DFT results

Formula & Space group & System & Method & Remark & Result \\
\hline
monoclinic C$_{14}$H$_{24}$N$_{2}$NiO$_{15}$P$_{4}$ & C2/c & external pressure of 2 GPa & HSE06+SOC & - & largest spin moment on one atom 1.716 μB; largest orbital moment on one atom, in size 0.149 μB \\
monoclinic Al$_{2}$V$_{2}$K$_{2}$O$_{7}$ & Cm & - & DFT-r2SCAN & - & largest spin moment on one atom 1.760 μB \\
Gd3SbO3 & C2/m & at 20 GPa & DFT-r2SCAN & not the ground state & largest spin moment on one atom 6.879 μB \\
monoclinic MnSr$_{2}$O$_{3}$ & C2/c & (001) plane strained biaxially by +1% & DFT-r2SCAN & not the ground state & largest spin moment on one atom 4.283 μB; energy relative to the unstrained cell 1.202 meV/atom; mean in-plane stress, positive in tension 1.367 GPa \\
PrVOSe2 & C2/m & -0.5% biaxial strain in the (001) plane & DFT-HSE06 & - & largest spin moment on one atom 1.914 μB \\
trigonal FeAcO$_{6}$Cl & P312 & - & DFT-HSE06 & - & largest spin moment on one atom 1.896 μB \\
tetragonal SnMnSr & P4/nmm & external pressure of 2 GPa & HSEsol & - & largest spin moment on one atom 4.288 μB \\
triclinic CrAlCa$_{2}$F$_{10}$ & P$\bar{1}$ & - & DFT-HSE06 & - & largest spin moment on one atom 2.853 μB \\
cubic LaMg$_{2}$Er & Fm$\bar{3}$m & - & DFT-HSE06 & - & largest spin moment on one atom 3.012 μB \\
monoclinic VLiBr$_{4}$ & P2/m & moments aligned ↑↑↓ & DFT (LDA) & - & largest spin moment on one atom 1.690 μB; energy relative to the parallel start 15.80 meV per V atom \\
monoclinic Cr$_{5}$RbS$_{8}$ & C2/m & - & HSE12s & - & largest spin moment on one atom 3.141 μB \\
CuTa2O6 & P-421m & - & PBEsol+SOC & - & largest spin moment on one atom 0.622 μB; largest orbital moment on one atom, in size 0.102 μB \\